Computed values

| Compound | Case | Functional | Remark | Initial-state In 1s binding-energy shift (relative to its element's mean in the defect-free film) [eV] | Initial-state In 1s binding-energy shift (relative to the same atom without the defect) [eV] |
|---|---|---|---|---|---|
| amorphous In-Ga oxide (In:Ga = 1:1) | In atom (bonded to 6 O; 2.68 Å from the defect) at interstitial H (charge -1; as H on metal; nearest metals Ga at 1.8 Å, In at 2.0 Å, In at 2.7 Å, In at 3.1 Å and In at 3.4 Å) | DFT (r2SCAN) | not checked against measurements; a learned potential made the glass; usually not the lowest form at this charge; includes a lasting rearrangement of the glass; without the cell's charged background, about 0.2 eV higher per unit of positive charge; with the core hole its sign may differ | 0.04 | 0.22 |
| amorphous In-Ga-O with In:Ga = 3:1 | In atom (bonded to 6 O; 3.68 Å from the defect) at interstitial H (charge -1; as H on metal; nearest metals In at 1.8 Å, In at 2.0 Å, Ga at 2.4 Å, In at 2.9 Å and In at 3.5 Å) | DFT (r2SCAN) | not checked against measurements; a learned potential made the glass; usually not the lowest form at this charge; includes a lasting rearrangement of the glass; without the cell's charged background, about 0.2 eV higher per unit of positive charge; with the core hole its sign may differ | -0.11 | -0.20 |
| a-InGaZnO4 (low density, 5.24 g/cc) | In atom (bonded to 6 O; 2.59 Å from the defect) at an O vacancy holding two H (charge +2; as one H on metal and a hydroxyl; the missing O was bonded to 2 Ga and 2 Zn; nearest metals Ga at 1.8 Å, Ga at 1.9 Å, Zn at 2.6 Å, Zn at 3.4 Å and Zn at 3.6 Å) | DFT (r2SCAN) | not checked against measurements; a learned potential made the glass; includes a lasting rearrangement of the glass; without the cell's charged background, about 0.2 eV higher per unit of positive charge; with the core hole its sign may differ | 0.07 | -0.20 |
| amorphous 3:2:1 indium-gallium-zinc oxide | In atom (with a share of the trapped electrons; neighbours O at 2.22, 2.24, 2.26, 2.27, 2.30 and 2.58 Å; nearest metal In at 2.89 Å; 4.71 Å from the defect) at interstitial H (charge -1; as a hydroxyl; nearest metals Zn at 2.3 Å, In at 2.5 Å, Ga at 2.6 Å, In at 2.8 Å and In at 3.4 Å) | DFT (r2SCAN) | not checked against measurements; a learned potential made the glass; it may ionize in a larger cell; metals trap two of the electrons, and in HSE06 such forms are almost never as stable as charge +1; without the cell's charged background, about 0.2 eV higher per unit of positive charge; with the core hole its sign may differ | 0.40 | 0.15 |